Calculated properties

formula	case	method	remark	result
amorphous InGaZnO_x (In/Ga/Zn molar ratio 1/4/1)	O atom (neighbours Ga at 1.82 Å (which has 4 O), Ga at 1.89 Å (4 O), Zn at 2.01 Å (5 O); 3.13 Å from the defect) at an O vacancy holding one H (charge +1; as H on metal; the missing O was bonded to 3 Ga; nearest metals Ga at 1.8 Å, Ga at 2.3 Å, Ga at 2.8 Å, Ga at 3.0 Å and Ga at 3.1 Å)	r2SCAN	such values missed their lab check; a learned potential made the glass; the sign means little, as η is near 1	quadrupole coupling C_Q of ¹⁷O -4.87 MHz; field-gradient asymmetry η 0.98
amorphous InGaZnO_x (In/Ga/Zn molar ratio 1/1/2)	O atom (bonded to 1 In, 1 Ga and 1 Zn at 1.86 to 2.23 Å), undefected host, quenched structure no. 1	r2SCAN	such values missed their lab check; a learned potential made the glass	quadrupole coupling C_Q of ¹⁷O 4.96 MHz; field-gradient asymmetry η 0.37
amorphous InGaZnO_x (In/Ga/Zn molar ratio 2/2/1)	O atom (of a hydroxyl; neighbours In at 2.08 Å (which has 5 O), In at 2.26 Å (6 O), In at 2.59 Å (5 O); H at 0.986 Å; 0.99 Å from the defect) at interstitial H (charge -1; as a hydroxyl; nearest metals In at 2.6 Å, In at 2.6 Å, In at 2.7 Å, Ga at 2.8 Å and In at 2.8 Å)	HSE06 on r2SCAN geometries	such values missed their lab check; a learned potential made the glass; it may ionize in a larger cell; metals trap two of the electrons, and in HSE06 such forms are almost never as stable as charge +1	quadrupole coupling C_Q of ¹⁷O -5.12 MHz; field-gradient asymmetry η 0.81
reduced-density amorphous InGaZnO₄ (ρ = 4.75 g cm⁻³)	O atom (bonded to 1 In and 2 Zn; 2.83 Å from the defect) at interstitial H (charge -1; as a hydroxyl; nearest metals Ga at 2.4 Å, Zn at 2.6 Å, In at 2.8 Å, Zn at 3.3 Å and Zn at 3.4 Å)	HSE06 on r2SCAN geometries	such values missed their lab check; a learned potential made the glass; metals trap two of the electrons, and in HSE06 such forms are almost never as stable as charge +1; includes a lasting rearrangement of the glass	quadrupole coupling C_Q of ¹⁷O 4.48 MHz
Ga-Zn-O in the amorphous phase (Ga:Zn at. ratio 1:5)	O atom (bonded to 4 Zn; 3.16 Å from the defect) at interstitial H (charge +1; as a hydroxyl; nearest metals Zn at 2.3 Å, Zn at 2.4 Å, Zn at 2.5 Å, Zn at 2.7 Å and Zn at 2.7 Å)	r2SCAN	such values missed their lab check; a learned potential made the glass; includes a lasting rearrangement of the glass	quadrupole coupling C_Q of ¹⁷O 2.22 MHz; field-gradient asymmetry η 0.17
amorphous In-Ga-Zn oxide (In:Ga:Zn = 1:1:4)	O atom (bonded to 1 Ga and 3 Zn at 1.82 to 2.01 Å), defect-free, quenched sample 3	LAK on r2SCAN geometries	such values missed their lab check; a learned potential made the glass	quadrupole coupling C_Q of ¹⁷O -2.77 MHz
amorphous InGaZnO_x (In/Ga/Zn molar ratio 5/1/6)	O atom (bonded to 1 In, 1 Ga and 2 Zn; 3.43 Å from the defect) at interstitial H (charge +1; as a hydroxyl; nearest metals Zn at 2.3 Å, In at 2.4 Å, In at 2.5 Å, Zn at 2.6 Å and In at 3.0 Å)	HSE06 on r2SCAN geometries	such values missed their lab check; a learned potential made the glass	quadrupole coupling C_Q of ¹⁷O 3.17 MHz
amorphous InGaZnO_x (In/Ga/Zn molar ratio 2/3/1)	O atom (bonded to 1 In, 2 Ga and 1 Zn at 1.85 to 2.29 Å), undefected host, quenched structure no. 2	HSE06 on r2SCAN geometries	such values missed their lab check; a learned potential made the glass	quadrupole coupling C_Q of ¹⁷O -2.46 MHz
amorphous In-Ga-Zn oxide (In:Ga:Zn = 2:1:2)	O atom (bonded to 3 Zn at 1.90 to 1.95 Å), defect-free, quenched sample 3	LAK on r2SCAN geometries	such values missed their lab check; a learned potential made the glass; the sign means little, as η is near 1	quadrupole coupling C_Q of ¹⁷O 3.43 MHz
Ga₂O₃ (amorphous)	O atom (bonded to 3 Ga; 3.18 Å from the defect) at interstitial H (charge +1; as a hydroxyl; nearest metals Ga at 2.4 Å, Ga at 2.5 Å, Ga at 2.8 Å, Ga at 3.3 Å and Ga at 3.3 Å)	r2SCAN	such values missed their lab check; a learned potential made the glass; includes a lasting rearrangement of the glass	quadrupole coupling C_Q of ¹⁷O 5.55 MHz; field-gradient asymmetry η 0.57
amorphous In-Ga-Zn oxide (In:Ga:Zn = 1:2:1)	O atom (bonded to 3 Ga; 2.93 Å from the defect) at interstitial H (charge +1; as a hydroxyl; nearest metals Ga at 2.4 Å, In at 2.6 Å, In at 2.7 Å, In at 2.9 Å and In at 3.0 Å)	r2SCAN	such values missed their lab check; a learned potential made the glass	quadrupole coupling C_Q of ¹⁷O 5.52 MHz; field-gradient asymmetry η 0.78
amorphous In-Ga-Zn oxide (In:Ga:Zn = 3:1:2)	O atom (bonded to 1 In, 1 Ga and 2 Zn; 3.15 Å from the defect) at an O vacancy holding one H (charge -1; as H on metal; the missing O was bonded to 1 In, 1 Ga and 2 Zn; nearest metals Zn at 1.9 Å, Ga at 1.9 Å, Zn at 2.4 Å, In at 3.2 Å and Ga at 3.4 Å)	LAK on r2SCAN geometries	such values missed their lab check; a learned potential made the glass; it may ionize in a larger cell; metals trap two of the electrons, and in HSE06 such forms are almost never as stable as charge +1	quadrupole coupling C_Q of ¹⁷O -2.51 MHz
amorphous InGaZnO_x (In/Ga/Zn molar ratio 10/1/1)	O atom (bonded to 4 In; 3.94 Å from the defect) at interstitial H (charge -1; as H on metal; nearest metals In at 1.9 Å, In at 2.3 Å, In at 2.9 Å, Ga at 3.1 Å and Ga at 3.4 Å)	LAK on r2SCAN geometries	such values missed their lab check; a learned potential made the glass; usually not the lowest form at this charge	quadrupole coupling C_Q of ¹⁷O 1.39 MHz
amorphous InGaZnO_x (In/Ga/Zn molar ratio 1/3/6)	O atom (bonded to 3 Ga; 2.73 Å from the defect) at an O vacancy holding two H (charge 0; as two H on metals; the missing O was bonded to 1 Ga and 3 Zn; nearest metals Zn at 2.0 Å, Zn at 2.1 Å, Ga at 2.6 Å, Zn at 2.8 Å and Zn at 3.3 Å)	HSE06 on r2SCAN geometries	such values missed their lab check; a learned potential made the glass	quadrupole coupling C_Q of ¹⁷O 5.26 MHz
In-Zn-O in the amorphous phase (In:Zn at. ratio 1:2)	O atom (bonded to 4 In at 2.11 to 2.27 Å), undefected host, quenched structure no. 2	LAK on r2SCAN geometries	such values missed their lab check; a learned potential made the glass	quadrupole coupling C_Q of ¹⁷O 2.07 MHz
amorphous In-Ga-Zn oxide (In:Ga:Zn = 4:2:3)	O atom (bonded to 3 In and 1 Zn; 3.46 Å from the defect) at an O vacancy (charge 0; the missing O was bonded to 3 In; nearest metals In at 1.6 Å, In at 2.0 Å, In at 2.2 Å, Ga at 3.0 Å and Zn at 3.2 Å)	HSE06 on r2SCAN geometries	such values missed their lab check; a learned potential made the glass	quadrupole coupling C_Q of ¹⁷O -4.27 MHz
In-Ga-O in the amorphous phase (In:Ga at. ratio 3:1)	O atom (bonded to 2 In and 1 Ga at 1.80 to 2.34 Å), undefected host, quenched structure no. 3	r2SCAN	such values missed their lab check; a learned potential made the glass	quadrupole coupling C_Q of ¹⁷O 5.94 MHz; field-gradient asymmetry η 0.80
In-Zn-O in the amorphous phase (In:Zn at. ratio 1:5)	O atom (bonded to 4 Zn; 2.35 Å from the defect) at an O vacancy (charge +2; the missing O was bonded to 4 Zn; nearest metals Zn at 2.0 Å, Zn at 2.4 Å, Zn at 2.4 Å, Zn at 2.5 Å and Zn at 3.2 Å)	LAK on r2SCAN geometries	such values missed their lab check; a learned potential made the glass; includes a lasting rearrangement of the glass; the sign means little, as η is near 1	quadrupole coupling C_Q of ¹⁷O -2.72 MHz
In-Zn-O in the amorphous phase (In:Zn at. ratio 1:1)	O atom (bonded to 3 In; 3.43 Å from the defect) at an O vacancy holding one H (charge +1; as H on metal; the missing O was bonded to 4 In; nearest metals In at 2.1 Å, In at 2.2 Å, In at 2.8 Å, Zn at 3.2 Å and In at 3.2 Å)	LAK on r2SCAN geometries	such values missed their lab check; a learned potential made the glass; includes a lasting rearrangement of the glass	quadrupole coupling C_Q of ¹⁷O 5.18 MHz
Ga-Zn-O in the amorphous phase (Ga:Zn at. ratio 1:2)	O atom (bonded to 2 Ga and 1 Zn; 3.39 Å from the defect) at an O vacancy (charge 0; the missing O was bonded to 4 Zn; nearest metals Zn at 1.5 Å, Zn at 1.5 Å, Zn at 1.8 Å, Ga at 2.9 Å and Zn at 3.0 Å)	r2SCAN	such values missed their lab check; a learned potential made the glass	quadrupole coupling C_Q of ¹⁷O 5.31 MHz; field-gradient asymmetry η 0.26
amorphous InGaZnO_x (In/Ga/Zn molar ratio 3/1/1)	O atom (bonded to 4 Zn; 3.09 Å from the defect) at an O vacancy holding two H (charge +2; as one H on metal and a hydroxyl; the missing O was bonded to 1 In and 3 Zn; nearest metals In at 2.0 Å, Zn at 2.1 Å, Zn at 2.3 Å, Zn at 2.8 Å and Zn at 3.1 Å)	r2SCAN	such values missed their lab check; a learned potential made the glass; the sign means little, as η is near 1	quadrupole coupling C_Q of ¹⁷O -0.72 MHz; field-gradient asymmetry η 0.92
amorphous InGaZnO_x (In/Ga/Zn molar ratio 2/1/1)	O atom (bonded to 3 In and 1 Zn; 3.82 Å from the defect) at an O vacancy (charge +2; the missing O was bonded to 2 In and 2 Zn; nearest metals Zn at 1.8 Å, Zn at 2.1 Å, In at 2.3 Å, In at 2.7 Å and Ga at 3.3 Å)	HSE06 on r2SCAN geometries	such values missed their lab check; a learned potential made the glass; includes a lasting rearrangement of the glass	quadrupole coupling C_Q of ¹⁷O 3.97 MHz
In-Ga-O in the amorphous phase (In:Ga at. ratio 1:1)	O atom (bonded to 1 In and 2 Ga; 2.83 Å from the defect) at interstitial H (charge +1; as a hydroxyl; nearest metals Ga at 2.4 Å, In at 2.7 Å, Ga at 3.0 Å, Ga at 3.0 Å and In at 3.1 Å)	r2SCAN	such values missed their lab check; a learned potential made the glass	quadrupole coupling C_Q of ¹⁷O 4.85 MHz; field-gradient asymmetry η 0.47
In-Zn-O in the amorphous phase (In:Zn at. ratio 5:1)	O atom (bonded to 4 In; 2.67 Å from the defect) at an O vacancy holding one H (charge +1; as H on metal; the missing O was bonded to 3 In and 1 Zn; nearest metals In at 2.0 Å, Zn at 2.5 Å, In at 2.6 Å, In at 2.8 Å and In at 3.0 Å)	r2SCAN	such values missed their lab check; a learned potential made the glass	quadrupole coupling C_Q of ¹⁷O -2.42 MHz; field-gradient asymmetry η 0.69